Simulation summary

Task: estimate the r2SCAN+U+rVV10 result for cobalt dioxide (CoO2) (Cm).
Answer: mean Bader charge on cobalt atoms 1.69 e and mean Bader charge on oxygen atoms -0.84 e

Task: estimate the r²SCAN result for Mg5Ga2Bi (I4/mcm).
Answer: mean Bader charge on magnesium atoms 1.47 e, mean Bader charge on gallium atoms -2.46 e and mean Bader charge on bismuth atoms -2.41 e

Task: estimate the r²SCAN result for Fe2Pt8Cu (C2/m).
Answer: mean Bader charge on iron atoms 0.97 e, mean Bader charge on platinum atoms -0.30 e and mean Bader charge on copper atoms 0.46 e

Q: What does r2SCAN+rVV10 give for C6H18Cl4N2Pd (P-1)?
A: The mean Bader charge on nitrogen atoms is -1.12 e, the mean Bader charge on hydrogen atoms is 0.18 e, the mean Bader charge on palladium atoms is 0.68 e, the mean Bader charge on carbon atoms is 0.11 e and the mean Bader charge on chlorine atoms is -0.57 e.

Task: estimate the r2SCAN+rVV10 result for Cs3LiNp3Se8 (R-3m).
Answer: mean Bader charge on cesium atoms 0.80 e, mean Bader charge on lithium atoms 0.91 e, mean Bader charge on neptunium atoms 1.91 e and mean Bader charge on selenium atoms -1.13 e

Task: estimate the r²SCAN result for SrMnZr2N4 (Cmcm).
Answer: mean Bader charge on strontium atoms 1.46 e, mean Bader charge on manganese atoms 1.15 e, mean Bader charge on zirconium atoms 2.26 e and mean Bader charge on nitrogen atoms -1.78 e

Task: estimate the r2SCAN+rVV10 result for lithium ethanethiolate (C2H5LiS) (P2_1/c).
Answer: mean Bader charge on lithium atoms 0.87 e, mean Bader charge on carbon atoms -0.37 e, mean Bader charge on hydrogen atoms 0.01 e and mean Bader charge on sulfur atoms -0.21 e

Q: What does r2SCAN+U give for aureolin (K3Co(NO2)6)?
A: The mean Bader charge on potassium atoms is 0.90 e, the mean Bader charge on cobalt atoms is 1.24 e, the mean Bader charge on nitrogen atoms is 0.48 e and the mean Bader charge on oxygen atoms is -0.57 e.

Task: estimate the r2SCAN+rVV10 result for Y4OsCl4 (C2/c).
Answer: mean Bader charge on yttrium atoms 1.66 e, mean Bader charge on osmium atoms -3.27 e and mean Bader charge on chlorine atoms -0.85 e

Task: estimate the r2SCAN+rVV10 result for AgGaSnSe4 (I-4).
Answer: mean Bader charge on silver atoms 0.31 e, mean Bader charge on gallium atoms 1.06 e, mean Bader charge on tin atoms 1.26 e and mean Bader charge on selenium atoms -0.66 e

Q: What does r²SCAN give for ScMgAuZn (F-43m)?
A: The mean Bader charge on scandium atoms is 1.54 e, the mean Bader charge on magnesium atoms is 1.57 e, the mean Bader charge on gold atoms is -2.20 e and the mean Bader charge on zinc atoms is -0.92 e.

Q: What does r2SCAN+rVV10 give for YSnTe3 (C2/m)?
A: The mean Bader charge on yttrium atoms is 1.84 e, the mean Bader charge on tin atoms is 0.66 e and the mean Bader charge on tellurium atoms is -0.83 e.